Q: What does DFT-r2SCAN give for Fe5Co4 in I4/mmm, No. 139?
A: The elastic stiffness C11 is 293 GPa, the elastic stiffness C12 is 157 GPa, the elastic stiffness C13 is 148 GPa, the elastic stiffness C33 is 301 GPa, the elastic stiffness C44 is 145 GPa and the elastic stiffness C66 is 149 GPa.

Task: estimate the r²SCAN+rVV10 result for SrLaCuSe2S in Cmcm, No. 63.
Answer: closest Cu–S contact distance 2.45 angstrom, closest Cu–Se contact distance 2.46 angstrom, closest La–S contact distance 2.87 angstrom and closest Sr–S contact distance 3.03 angstrom

Q: What does DFT-r2SCAN give for Am6ReO12 in R-3?
A: The closest Re–O contact distance is 1.97 angstrom and the closest Am–O contact distance is 2.24 angstrom.

Q: What does DFT-r2SCAN give for Ba2Au3Sb in Fmmm, No. 69?
A: The main component Vzz of the EFG tensor at Sb is -23.0 ×10²¹ V/m², the asymmetry parameter of the electric field gradient at Sb is 0.03, the modulus of the antimony nuclear quadrupole coupling e²Qq/h is 302 MHz and the position of the highest-frequency peak in the antimony NQR spectrum is 90.6 MHz.